c-BN, B$_{\mathrm{N}}$, charge -1, spin 1/2, about C3v symmetry, nucleus: N with 4 B at 1.54 to 1.59 Å, 2.51 Å from the atom with the most spin, mean of 3 alike / DD-PBE0 on HSE06 geometries / isotropic ¹⁴N hfcc: 9.52 MHz / ¹⁴N anisotropic hyperfine constant b (A∥ = a + 2b): 2.14 MHz / ¹⁴N nuclear quadrupole coupling constant: -0.21 MHz / integrated spin magnetization in the atom's Voronoi volume: 0.036 electrons
GaAs, Si$_{\mathrm{As}}$-Li$_{\mathrm{i}}$ associate, most stable geometry for each charge state / r2SCAN / P$_{min}$ (q = 0), lowest principal value of the elastic dipole tensor P$_{ij}$ (P > 0 for expansion): 2.7 eV / intermediate principal elastic dipole component, charge 0 (sign convention: positive = expansive): 2.7 eV / maximum eigenvalue of the elastic dipole tensor P$_{ij}$ for q = 0 (positive = expansive): 3.3 eV
amorphous 4:2:3 indium-gallium-zinc oxide, In atom (bonded to 4 O; to 5 O without the defect; 2.38 Å from the defect) at an O vacancy with one H 3.5 Å away (charge -1; as H on metal; the missing O was bonded to 3 In and 1 Zn; the metals nearest to the vacant site are In at 1.9 Å, In at 2.2 Å, In at 2.2 Å, In at 2.4 Å and Zn at 2.9 Å) / HSE06 on r2SCAN geometries (remark: such values missed their lab check, which had only other elements; a learned potential made the glass; it may ionize in a larger cell; metals trap two of the electrons, and in HSE06 such forms are almost never as stable as charge +1) / C_Q(¹¹⁵In): 177 MHz
the gas-phase dissociative electron attachment e⁻ + C5Me5H → C10H15 (SMILES [CH2]C1=C(C)C(C)C(C)=C1C) + H⁻, parent molecule: pentamethylcyclopentadiene / CCSD(T)//ωB97X-D3(BJ) (remark: not checked against measurements) / reaction threshold energy from thermochemistry at 0 K: 2.93 eV